Computed values

At the mBJ level, the magnesium manganese oxide Mg₇MnO₈ (P4/mmm) (+1% uniaxial strain along [110]) shows a net magnetic moment of 0.31 μB/atom.

At the LDA level, the Cr-Ir-Pd compound CrIrPd₆ (P4/mmm) shows a net magnetic moment of 0.27 μB/atom.

At the EV93 level, the hafnium vanadium chromium carbide HfV₂CrC₄ (R3m) shows a net magnetic moment of 0.21 μB/atom.

At the WC level, the uranium cobalt germanide UCo₂Ge₂ (I4/mmm) (+2.4% biaxial strain in the (001) plane) (remark: doubtful: the cells may be in different spin or electronic states, so their differences needn't come from the stated change) shows a net magnetic moment of 0.33 μB/atom.

At the HLE17 level, the Fe-Ru-Al compound Fe₂RuAl₃ (P4/mmm) shows a net magnetic moment of 0.69 μB/atom.

At the vdW-DF2 level, the chromium gallium fluoride CrGaF₆ (P3) shows a net magnetic moment of 0.37 μB/atom.

At the PBEsol level, the Mg-Co-Ga compound Mg₂Co₂Ga (Immm) (on the lattice of Mg2Pd2Ga) shows a net magnetic moment of 0.24 μB/atom.

According to r2SCAN, FePt2Mn6 (C2/m) (remark: not the ground state) has a net magnetic moment of 2.98 μB/atom.

According to r2SCAN+SOC, the Fe-Rh-Pt compound FeRhPt (I4mm) (+1.2% shear strain between [001] and [100]) (remark: not the ground state) has a net magnetic moment of 1.37 μB/atom.

According to r2SCAN, Ti3VO8 (C222) (-0.75% biaxial strain in the (100) plane) has a net magnetic moment of 0.08 μB/atom.

At the v2-sregTM level, vanadium(IV) oxyfluoride (C2/c) shows a net magnetic moment of 0.25 μB/atom.

According to SCAN+rVV10, the Ru-Co-Ni compound Ru₅Co₂Ni (R3̄m) has a net magnetic moment of 0.94 μB/atom.

According to r2SCAN, the Er-Lu-Ni-Ga compound ErLuNi₂Ga₄ (Amm2) has a net magnetic moment of 0.38 μB/atom.

At the mBEEF level, the Cr-Pt compound CrPt₅ (P4/mmm) shows a net magnetic moment of 0.41 μB/atom.

According to PBEsol, the Fe-Ni-Ga compound FeNi₂Ga (I4/mmm) (on the lattice of FePt2Ga) has a net magnetic moment of 0.92 μB/atom. In experiments on unstrained FeNi2Ga (orthorhombic martensite), the saturation moment per atom is 0.792 μB (5 K).

At the PBEsol level, the Ni-Co-Cu-Al compound NiCo₂Cu₂Al (Imm2) shows a net magnetic moment of 0.46 μB/atom.

At the LDA+U level, the Mg-Gd-Cu compound Mg₂GdCu (I4/mmm) shows a net magnetic moment of 0.00 μB/atom.

At the rev-vdW-DF2 level, the tungsten manganese telluride WMn₃Te₈ (R3̄m) shows a net magnetic moment of 0.75 μB/atom.

According to HSE06, TiPt2CoGe2 (P-6m2) (at 9 GPa) has a net magnetic moment of 0.35 μB/atom.

At the PBEsol level, zircon-type gadolinium orthovanadate (-0.8% uniaxial strain along [001]) shows a net magnetic moment of 1.17 μB/atom.

At the HSE06+D3(BJ) level, VTe2 (R3m) (at 0.5 GPa) shows a net magnetic moment of 0.34 μB/atom.

According to PBEsol+SOC, LaNiO₆Br (P312) (spins up-up-down) has a net magnetic moment of 0.07 μB/atom.

According to HSEsol, the Mn-Au-Cu compound MnAu₈Cu₂ (C2/m) (-0.75% biaxial strain in the (100) plane) has a net magnetic moment of 0.41 μB/atom.

According to rVV10, C₈H₁₂Cl₄N₄O₂V₂ (P1̄) (at 1 GPa) has a net magnetic moment of 0.06 μB/atom.